Calculations on rhombohedral Mn$_3$ReO$_6$ (space group No. 146) with r2SCAN yield a calculated bandgap energy of 0.36 eV.